DFT results

[the study of a defect (r2SCAN+rVV10, against HSE06's band edges)] In2Te5(I) (Cc), interstitial S: defect formation energy at mid-gap under the most favorable growth conditions = 1.43 eV, interstitial E_f at EF = Eg/2 (elemental chemical potential) = 0.78 eV